Calculated properties

We ran PBE on NbSi$_6$Ta$_2$ (C222, No. 21) and found that its D$_{calc}$ is 7.816 g/cm^3, its mean nearest-neighbour distance is 2.586 Å, its unit-cell edge length a is 4.810 Å, its unit cell dimension b is 8.335 Å, its lattice constant c is 6.606 Å and its ⟨d⟩ from the Si site to its 10 NNs is 2.705 Å. When CNb$_2$Si (P4/mmm, No. 123) is calculated with PBE, the D$_{calc}$ is 6.608 g/cm^3, the mean nearest-neighbour distance is 2.419 Å, the unit-cell edge length a is 3.422 Å, the lattice constant c is 4.849 Å and the ⟨d⟩ from the Nb site to its 6 NNs is 2.421 Å. We ran PBEsol on C$_3$CrNbTa (Amm2, No. 38) ((100)-layered antiferromagnetic order) and found that its D$_{calc}$ is 9.685 g/cm^3 and its mean nearest-neighbour distance is 2.122 Å. When Co$_2$Mo (Fd$\bar{3}$m, No. 227) (-0.75% axial strain in the [001] direction) is calculated with PBEsol, the D$_{calc}$ is 10.16 g/cm^3, the mean nearest-neighbour distance is 2.438 Å, the minimum distance from Mo to its nearest neighbors is 2.698 Å, the first-shell Mo bond distance (max.) is 2.832 Å and the strain averaged over the two transverse directions is 0.230 %. We ran PBE+D3(BJ) on Re$_{2}$S$_{3}$Te (Imm2) and found that its D$_{calc}$ is 8.910 g/cm^3, its mean nearest-neighbour distance is 2.440 Å, its unit-cell edge length a is 3.122 Å, its unit cell dimension b is 25.75 Å, its lattice constant c is 5.527 Å and its ⟨d⟩ from the Re site to its 6 NNs is 2.493 Å. When NbSnS4 (P-6m2) is calculated with PBE+D3(BJ), the D$_{calc}$ is 4.701 g/cm^3, the mean nearest-neighbour distance is 2.537 Å, the unit-cell edge length a is 3.442 Å, the lattice constant c is 11.70 Å and the ⟨d⟩ from the Sn site to its 6 NNs is 2.575 Å. We ran PBEsol on GePt (F$\bar{4}$3m, No. 216) and found that its D$_{calc}$ is 10.40 g/cm^3, its mean nearest-neighbour distance is 2.403 Å, its unit-cell edge length a is 5.549 Å and its ⟨d⟩ from the Pt site to its 4 NNs is 2.403 Å. In the lab, AlP (zincblende, F-43m) shows a density of 2.42 g/cm³ (298 K). When wurtzite AlP is calculated with PBEsol, the D$_{calc}$ is 2.355 g/cm^3, the mean nearest-neighbour distance is 2.365 Å, the unit-cell edge length a is 3.859 Å, the lattice constant c is 6.337 Å and the ⟨d⟩ from the P site to its 4 NNs is 2.367 Å.